Computed values

orthorhombic YCoO3 (yttrium orthocobaltite) (Pnma), N replacing O, Wyckoff 8d, x = 0.2, y = 0.55, z = 0.69 / r²SCAN with HSE06 band edges / unpaired-spin count for q = +1: 0.00 / unpaired-spin count for q = 0: 1 / unpaired-spin count for q = -1: 0.00
orthorhombic Ba2Si5N8 (Pmn21), La replacing Ba, 2a position with (x, y, z) = (0, 0.12, 0) / r²SCAN with HSE06 band edges (remark: further charges may be stable) / unpaired-spin count for q = +1: 0.00 / unpaired-spin count for q = 0: 1
tetragonal ordered BeSn0.5Ge0.5P2 (I-4), Be vacancy defect, crystallographic site 2c, frac. coords. [0, 0.5, 0.25] / r²SCAN with HSE06 band edges (remark: further charges may be stable) / unpaired-spin count for q = +2: 0.00 / unpaired-spin count for q = +1: 1 / unpaired-spin count for q = -1: 1 / unpaired-spin count for q = -2: 0.00
MgSe2O5 (Pbcn), interstitial Mg / r²SCAN with HSE06 band edges (remark: further charges may be stable) / unpaired-spin count for q = +2: 0.00 / unpaired-spin count for q = +1: 1 / unpaired-spin count for q = 0: 0.00